DFT results

compound	symmetry	case	theory	computed E<sub>g</sub> [eV]	lab value
clinocervantite (antimony dioxide)	-	-1.5% uniaxial strain along [100]	AM05	2.27	unstrained SbO2 (phase not stated): optical gap 2.95 eV (UV spectroscopy)
cubic gallium monoarsenide	-	+3% shear strain between [110] and [001]	GW (G0W0 from PBE)	0.85	unstrained GaAs (F-43m): band gap 1.35 eV (direct)
2H-aluminium nitride	-	-	GW (G0W0 from PBE)	5.62	band gap 6.3 eV (2H wurtzite, direct)
Zr4S2Se3Te3	P3m1	-	DFT-HSE06	0.00	-